DFT (LDA) predicts that the (100) surface plane of tetragonal GaSb (space group I4̄m2) (13.6 Å film) has a density of states within about 0.2 eV of the Fermi level of 0.461 states/eV per atom.